crystal & case & functional & result \\
\hline
hydroxylated α-quartz SiO$_2$(0001) with 9.7 geminal silanols per nm² & etch step (*O)2SiF(OH) + HF(g) → (*O)SiF2(OH) + *OH (HF breaking the Si-O back bond), 1.44 nm² cell & r²SCAN+rVV10 & length of the newly formed Si-F bond in the product 1.58 Å; length of the newly formed O-H bond in the product 0.96 Å \\
silicon (100)-(2×1) surface whose dimers each carry one NH$_2$ and one H, with NH$_2$ always on the same side of the row & etch step (*Si)2(*SiH)Si(NH2) + HF(g) + H2O(g) → (*Si)2SiF(NH2) + *SiH2 + H2O(g) (HF breaking the Si-Si dimer bond, with H2O as the proton's relay), 1.18 nm² cell & r²SCAN+rVV10 & length of the newly formed Si–F bond in the product 1.63 Å; length of the newly formed Si–H bond in the product 1.48 Å \\
β-Si3N4(0001) with 6.0 NH2 and 6.0 NH per nm² & etch step (*N)2(*NH)Si(NH2) + HF(g) → (*N)2SiF(NH2)···*NH2 (HF adding across the Si-N back bond (to *NH), with a neighbouring group of the surface as the proton's relay), 1.50 nm² cell & r²SCAN+rVV10 & length of the newly formed Si-F bond in the product 1.76 Å; length of the new N-H bond in the product (shorter of two) 1.01 Å; length of the new N-H bond in the product (longer of two) 1.04 Å \\